Calculated properties

Formula; System; Theory; Remark; Result
GaSb (F-43m) at 6.25% Si occupancy of the Sb site (1.1×10²¹ Si atoms per cm³); periodic array of neutral dopants, at the undoped r2SCAN+rVV10 lattice, no spin-orbit coupling; TASK on r²SCAN geometries; the same calculation in HSE06 missed its lab check; "rise of the absorption edge (undoped host with as many holes in rigid bands) 0.732 eV; optical effective mass (undoped host with as many holes in rigid bands) 0.334 m_e; unscreened plasma energy (undoped host with as many holes in rigid bands) 2.13 eV"
InN (P63mc) with Sn on 1.39% of the In sites (4.5×10²⁰ cm⁻³); periodic array of neutral dopants, at the undoped r2SCAN lattice, no spin-orbit coupling; DFT (r2SCAN); the same calculation in HSE06 missed its lab check; "rise of the absorption edge (undoped host with as many electrons in rigid bands) 1.357 eV; optical effective mass (undoped host with as many electrons in rigid bands) 0.334 m_e; unscreened plasma energy (undoped host with as many electrons in rigid bands) 1.36 eV"